Calculated properties

## trigonal MoNbN2 (No. 162)
GGA-PBEsol results
volume: 10.2 Å³ per atom

## trigonal GaSrSiH (No. 156), (11-20)-oriented surface, 4.2 Å film
HSE06 results
ionization potential: 4.06 eV

## Co6ZrSi4 (P-6m2), neutral Co vacancy (12-fold site), 33-atom cell
r2SCAN+rVV10 results
density of states within about 0.4 eV of the Fermi level: 0.588 states/eV per atom

## tetragonal Nb4TiC4 (No. 87), (001)-oriented surface, 4.4 Å film
r²SCAN results
mean distance to the nearest neighbour: 2.112 Å
distance between the film's outermost nuclei: 2.420 Å
shortest distance between two atoms: 2.099 Å

## tetragonal CoRu3WSi5 (No. 99), (110)-oriented surface, 8.2 Å film
HISS results
density of states within about 0.2 eV of the Fermi level: 0.306 states/eV per atom

## Na2PdCl6 (R-3), sheet, 3 layers
LDA results
electron affinity: 6.24 eV

## Y6RhZn5 (Cmmm), (010) surface, 7.4 Å film
GGA-PBEsol results
work function: 3.54 eV

## tetragonal ZrPd2Si2 (No. 139)
HSE06 results
volume: 15.7 Å³ per atom

## rhombohedral In8Pt6Si (No. 148)
GGA-PBEsol results
volume: 19.2 Å³ per atom

## Lu2MnSe4 (I41/amd), Ca substituting for Lu, 1 in 8
GGA-PBEsol results
substitution energy: 1.02 eV

## monoclinic Ba2SO5 (No. 5)
GGA-PBEsol results
volume: 17.7 Å³ per atom

## rhombohedral TlKO2 (No. 166), (11-20)-oriented surface, 6.9 Å film
mBEEF results
ionization potential: 4.94 eV

## tetragonal Fe2TiTa5 (No. 115)
HSE06 results
energy of formation: 0.33 eV per atom

## trigonal Eu2H3Br (No. 164), (11-20)-oriented surface, 5.9 Å film
HSE06 results
ionization potential: 2.84 eV

## monoclinic Zn4Ca3SrO8 (No. 6)
GGA-PBEsol results
remark: doubtful
hole mass (harmonic mean over directions): 1.314 m_e

## orthorhombic W3Ta (No. 71), (100)-oriented surface, 9.5 Å film
GGA-PBEsol results
calculated band gap: 0.00 eV

## monoclinic SnSi2Se6 (No. 15)
r²SCAN results
volume: 28.1 Å³ per atom

## tetragonal Pd14CrV (No. 123), neutral palladium monovacancy (site 3 of 5), 32-atom cell, from the pure elements
r²SCAN results
defect formation energy: 1.54 eV

## Ga4AlAs4Sb (R3m), (11-20) surface, 4.1 Å film
SevenNet-l3i5 (machine-learned potential) results
surface energy: 0.45 J/m²

## orthorhombic Co2LaAsN (No. 63), (100)-oriented surface, 5.6 Å film
HSEsol results
net moment: 0.76 μB per atom

## KAlTi2O6 (C2/c), (100) surface, 8.4 Å film
GGA-PBEsol results
calculated band gap: 0.95 eV

## monoclinic VHfS2Se2 (No. 8), atomically thin sheet, 1 layer
LDA results
remark: doubtful
work function: 5.79 eV

## tetragonal Ga5FeU (No. 123)
GGA-PBEsol results
lattice constant a: 4.195 Å
lattice constant c: 6.590 Å
experiment: a = 4.261, c = 6.734 Å (HoGa5Co type)

## trigonal Al3NiPt (No. 156), (11-20)-oriented surface, 4.1 Å film
PET-OMat-S (machine-learned potential) results
surface energy: 1.43 J/m²